DFT results

At the DFT-PBEsol level, NaBiF2Br2 in P4mm (-1% biaxial strain in the (001) plane) (remark: without LO-TO splitting) shows a highest zone-center phonon of 298 cm-1. According to LAK, CSiTaZr in R3m, no. 160 (under an applied pressure of 6 GPa) has a calculated band gap of 0.00 eV.